Computed values

At the HSE level, the H_i–H_i center in 4H-carborundum (P63mc, #186) (4H polytype, charge -1, spin 1/2, about C1 symmetry, nucleus: C with 4 Si at 1.88 to 1.95 Å and 1 H at 2.10 Å, 2.1 Å from the atom with the most spin) (remark: this charge is never the stable one) shows a smallest-magnitude principal component of the carbon-13 HFC tensor of 19.2 MHz, an intermediate-magnitude principal value of the ¹³C hyperfine tensor of 19.2 MHz, a ¹³C hyperfine principal value Azz (largest in magnitude) of 31.4 MHz and a core polarisation term of the ¹³C isotropic HFCC of -3.19 MHz.